{"compound": "ordered Hf₀.₅Zr₀.₅O₂", "space_group": "#7", "system": "v_Hf-v_O complex, polar orthorhombic phase, Hf and Zr in alternate (001) planes, charge -3, spin 1/2, on the O site with 2 Hf and 1 Zr at a mean 2.11 Å, about C1 symmetry, nucleus: Zr with 6 O at 2.02 to 2.28 Å, with the most spin", "method": "PBEsol on HSE06 geometries", "remark": "hardly checked against measurements for such a metal; the orbital term is left out, and may be large; the isotropic part lacks core polarization", "axial hyperfine parameter b of ⁹¹Zr (defined by A∥ = a + 2b) [MHz]": -12.7}
{"compound": "monoclinic zirconium(IV) oxide", "system": "v_O-Hᵢ complex, charge -2, spin 1/2, on the O site with 4 Zr at a mean 2.21 Å, about C1 symmetry, nucleus: Zr with 6 O at 2.08 to 2.27 Å, 3.44 Å from the atom with the most spin", "method": "DD-PBE0 on HSE06 geometries", "remark": "hardly checked against measurements for such a metal; the orbital term is left out, and may be large; the isotropic part lacks core polarization", "axial hyperfine parameter b of ⁹¹Zr (defined by A∥ = a + 2b) [MHz]": -6.41}